Calculated properties

r2SCAN+rVV10 run on a free-standing (101) film of 8 cation layers cut from polar orthorhombic (Pca21) Hf0.5Zr0.5O2, polar axis c, Hf and Zr in alternate planes, with 3 × (O added as a peroxide) on each face per 37 Å² cell (remark: not checked against measurements) finished: average M–O_3c bond length on the positive polar face = 2.08 Å, average Bader charge on O atoms bonded to 3 cations at the positively polarized surface = -1.28 e, mean bond length of peroxide O bound to 2 cations (at the polarization's positive face) = 2.23 Å, mean Bader charge of peroxide O bound to 2 cations (at the polarization's positive face) = -0.68 e